DFT results

When FeCo7 in P-6m2 is calculated with DFT-PBEsol, the enthalpy of formation is 0.03 eV per atom.
When the (100) surface of CsNaTe in P4/nmm (13.1 Å film) is calculated with r²SCAN+D4, the EA is 1.66 eV.
When V₈Mo₄Cr in C2/m, no. 12 is calculated with DFT-r2SCAN, the V/N is 13.8 Å³/atom.
We ran SCAN0 on silver substituting for gallium in wolframite-type gallium tantalate (1 out of 4) and found that its calculated energy of the lowest unoccupied state relative to the highest occupied state is 2.862 eV, its net μ_spin per cell is 2 μ_B and its maximum site-projected spin moment is 0.905 μ_B.
We ran HSEsol on HfNi₂B₂ in I4/mmm, no. 139 and found that its electronic density of states near the Fermi level (within about 0.4 eV) is 0.357 states/eV per atom.
We ran SevenNet-l3i5 (machine-learned potential) on LaRhPdSi₂ (100) in I4̄m2, no. 119 (6.2-Å-thick slab) and found that its surface energy γ is 1.09 J/m^2.
We ran SevenNet-0 (machine-learned potential) on Co₂Ni₂InSnSb₂ in Pmm2, no. 25 and found that its B_0 is 119 GPa.
We ran PET-OMat-S (machine-learned potential) on indium substituting for iron in L21 Co₂FeAl (1 out of 8) and found that its substitution energy is 1.27 eV.
When InGeTe₂ (112̄0) in R3̄m, no. 166 (4.3-Å-thick slab) is calculated with DFT-r2SCAN, the surface energy γ is 0.18 J/m^2.
We ran optB88-vdW on a two-dimensional (2D) nanosheet of Hf₂PtS₃Se₃ in Cm, no. 8 (2 monolayers) (remark: doubtful) and found that its CBM effective mass is 0.35 m₀.
When the (110) surface of Nb3Au in P4/mmm (11.9 Å film) is calculated with HISS, the vacuum work function is 4.44 eV.
When InGa₃Se₄ in P2/m, no. 10 is calculated with HSE06+D3, the calculated minimum direct energy gap is 1.663 eV and the direction-averaged hole mass m_h (harmonic mean) is 0.345 m₀.